Calculated properties

| formula | space group | case | method | result |
|---|---|---|---|---|
| MoPt₃ | Pmmn | - | MEAM (force field) | G_VRH 67.65 GPa; modulus of elasticity (Hill average) 186.6 GPa; ν_VRH 0.379; longitudinal wave velocity of the polycrystalline aggregate 4.276 km/s; polycrystalline transverse sound velocity 1.887 km/s; elastic Debye temperature θ_D 257.8 K |
| InAl₃AsSb₃ | Pmm2 | on the lattice of InAl3PSb3 | MACE-MPA-0 (machine-learned potential) | G_VRH 23.65 GPa; modulus of elasticity (Hill average) 62.98 GPa; ν_VRH 0.331; longitudinal wave velocity of the polycrystalline aggregate 4.500 km/s; polycrystalline transverse sound velocity 2.260 km/s; elastic Debye temperature θ_D 247.0 K |
| Ti₂V₂SiGe | I4mm | - | PET-OMat-S (machine-learned potential) | G_VRH 61.13 GPa; modulus of elasticity (Hill average) 161.7 GPa; elastic stiffness constant C11 184.5 GPa; elastic stiffness constant C12 157.7 GPa; elastic stiffness constant C13 98.64 GPa; elastic stiffness constant C33 296.1 GPa |
| Hf₅Ir | C2/m | on the lattice of Ta5Ir | PET-MAD-S 1.6 (machine-learned potential) | G_VRH 62.77 GPa; modulus of elasticity (Hill average) 170.7 GPa; ν_VRH 0.360; longitudinal wave velocity of the polycrystalline aggregate 4.054 km/s; polycrystalline transverse sound velocity 1.897 km/s; elastic Debye temperature θ_D 246.3 K |